DFT results

r2SCAN meta-GGA gives langasite-type Ba3Ga2Ge4O14 a mean electron effective mass of 0.38 m_e.

r2SCAN meta-GGA predicts that triclinic AgBi6O4(AsO4)4 (space group P-1) has a mean electron effective mass of 7.70 m_e.

r2SCAN meta-GGA predicts that monoclinic Na2InTiS4 (space group P2/m) has a mean electron effective mass of 1.10 m_e.

r2SCAN meta-GGA gives trigonal Na2ThP2 (space group P-3m1) a mean electron effective mass of 0.79 m_e.

r2SCAN+rVV10 gives orthorhombic LaInTe2 (space group Amm2) a mean electron effective mass of 0.16 m_e.

r2SCAN+rVV10 predicts that tetragonal ordered SrTe0.5Se0.5 (space group P4/mmm) has a mean electron effective mass of 0.37 m_e.

r2SCAN+rVV10 predicts that orthorhombic ordered RaTe0.75Se0.25 (space group Cmmm) has a mean electron effective mass of 0.41 m_e.

r2SCAN+U gives Fr2KMoF6 (space group Fm-3m) a mean electron effective mass of 0.41 m_e.